| Compound | Space group | Method | Remark | Enthalpy of mixing ΔH_mix with respect to pure Fd-3m tin and Fd-3m lead [meV per atom] |
|---|---|---|---|---|
| SnPb3 | P-4m2 | PBEsol+D3(BJ) | doubtful: it includes the strain energy of another functional's geometry | 17.32 |